YScIn2Al2N6 in P3m1 (m/n superlattice, m = 2, n = 2) was studied in DFT (PBEsol) (remark: doubtful: the cell may not be fully relaxed), where its computed Eg equals 1.3 eV.